DFT results

Compound, Symmetry, Case, Method, Remark, Result, measured
ZrHf3C4, Pm-3m, -, HSE03, -, DOS near E_F (about ±0.2 eV) 0.069 states/eV per atom, -
CdZr2, I4/mmm, -, HSE06, -, DOS near E_F (about ±0.2 eV) 0.566 states/eV per atom; average band velocity magnitude at E_F 4.070 10⁵ m/s, -
HfPt2Ga, P63/mmc, "+1.5% biaxial strain in the (11-20) plane, other dimensions held", SCAN, -, DOS near E_F (about ±0.2 eV) 0.370 states/eV per atom, -
IrSb2, Fm-3m, -, HSE06, -, DOS near E_F (about ±0.2 eV) 0.402 states/eV per atom; average band velocity magnitude at E_F 8.060 10⁵ m/s, -
CoMoSi, P-62m, lattice parameters set to TiCoSi values, HSE06, "doubtful: the average over energy may be far from the value at the Fermi level itself, and can even change the other way", DOS near E_F (about ±0.2 eV) 0.447 states/eV per atom, -
NiAs-type scandium monotelluride, -, +1% (11-20) biaxial strain, TPSS, -, DOS near E_F (about ±0.2 eV) 0.826 states/eV per atom; average band velocity magnitude at E_F 2.936 10⁵ m/s, -
B2 RhMn, -, +2.4% (110) biaxial strain, PBEsol+SOC, -, DOS near E_F (about ±0.2 eV) 0.843 states/eV per atom; largest atomic spin magnetic moment 3.487 μB; largest absolute orbital contribution to an atom's magnetic moment 0.026 μB, "unstrained RhMn (tetragonal CuAu (L1_0) type, P4/mmm): ordered moment 2.3 μB (for Mn, 77 K, neutron diffraction)"
Ni2Ru3, Cmmm, -, optB86b-vdW, -, DOS near E_F (about ±0.2 eV) 1.300 states/eV per atom, -
GaTa8, I4/mmm, -, r2SCAN, -, DOS near E_F (about ±0.2 eV) 0.875 states/eV per atom, -
CrVB2, Amm2, at 5 gigapascals, GAM, -, DOS near E_F (about ±0.2 eV) 0.525 states/eV per atom; average band velocity magnitude at E_F 3.619 10⁵ m/s, -
PtTe2 (platinum ditelluride), I4/mmm, -, r²SCAN+rVV10, -, DOS near E_F (about ±0.2 eV) 0.612 states/eV per atom, -
RhScGe, P-62m, lattice parameters set to ScCuGe values, r²SCAN+rVV10, -, DOS near E_F (about ±0.2 eV) 0.364 states/eV per atom, -
YBa3, Pmm2, -, r2SCAN, -, "DOS near E_F (about ±0.2 eV) 1.595 states/eV per atom; free-carrier plasma energy averaged over all directions 2.141 eV; product of resistivity and electron mean free path, averaged over directions 28.97 10⁻¹⁶ Ω m²", -
NiAg3, Pm-3m, -, HSE06, doubtful, DOS near E_F (about ±0.2 eV) 0.289 states/eV per atom; average band velocity magnitude at E_F 8.296 10⁵ m/s, -
Al2V2Zr, P4/mbm, lattice parameters set to ZrTi2Al2 values, LDA, -, DOS near E_F (about ±0.2 eV) 1.050 states/eV per atom, -
La4O, Pm-3m, -, TM, -, DOS near E_F (about ±0.2 eV) 1.101 states/eV per atom, -
Rh3PdGa2, P2/m, -, PBEsol, -, DOS near E_F (about ±0.2 eV) 0.688 states/eV per atom; G_H 83.40 GPa; Hill-averaged Young's modulus 222.3 GPa; ν_VRH 0.333; polycrystalline longitudinal elastic wave velocity v_l 5.450 km s⁻¹; transverse sound velocity v_t of the polycrystalline aggregate 2.727 km s⁻¹, -
MgTiAuPt, F-43m, -, r²SCAN+SOC, -, DOS near E_F (about ±0.2 eV) 0.687 states/eV per atom; average band velocity magnitude at E_F 4.272 10⁵ m/s, -
AuIr2Y3, P4/mmm, -, WC, -, DOS near E_F (about ±0.2 eV) 0.564 states/eV per atom, -
PtNbSi, P6_3mc, -, PBEsol, -, DOS near E_F (about ±0.2 eV) 0.662 states/eV per atom; G_H 66.65 GPa; Hill-averaged Young's modulus 180.2 GPa; elastic tensor component C11 345.9 GPa; elastic tensor component C12 214.9 GPa; elastic tensor component C13 155.3 GPa, -
Sn2GePb5, R3m, -, HISS, -, DOS near E_F (about ±0.2 eV) 0.159 states/eV per atom, -
NbWCN, Pm, -, PBEsol, -, DOS near E_F (about ±0.2 eV) 0.122 states/eV per atom, -
SnTaTi2, P4/mmm, -, HSE06, -, DOS near E_F (about ±0.2 eV) 0.463 states/eV per atom; average band velocity magnitude at E_F 4.897 10⁵ m/s; G_H 66.51 GPa; Hill-averaged Young's modulus 173.1 GPa; elastic tensor component C11 194.1 GPa; elastic tensor component C12 139.6 GPa, -
RuCrTa2, P4/mmm, -, optB88-vdW, -, DOS near E_F (about ±0.2 eV) 0.377 states/eV per atom; average band velocity magnitude at E_F 3.827 10⁵ m/s, -